Computed values

DFT (r2SCAN) gives Zr6ZnAl intermetallic [P4/mmm] a rigidity modulus of 53.0 GPa, an elastic modulus of 135 GPa, a lateral contraction ratio ν of 0.27, a ρ_calc of 6.41 g/cm^3, a bulk modulus B of 99.0 GPa and a universal anisotropy of 0.43. r2SCAN+rVV10 gives ordered CaTe0.8S0.2 [Immm] a rigidity modulus of 29.6 GPa, an elastic modulus of 72.8 GPa, a lateral contraction ratio ν of 0.23, a ρ_calc of 4.10 g/cm^3, a bulk modulus B of 44.6 GPa and a universal anisotropy of 0.48. DFT (r2SCAN) gives La4Ir2Zn [Cm] a rigidity modulus of 12.6 GPa, an elastic modulus of 34.7 GPa, a lateral contraction ratio ν of 0.38, a ρ_calc of 8.28 g/cm^3, a bulk modulus B of 47.1 GPa and a universal anisotropy of 1.5. DFT (r2SCAN) gives BaCoIn3 intermetallic [Pm-3m] a rigidity modulus of 34.6 GPa, an elastic modulus of 85.6 GPa, a lateral contraction ratio ν of 0.24, a ρ_calc of 6.95 g/cm^3, a bulk modulus B of 54.3 GPa and a universal anisotropy of 1.1.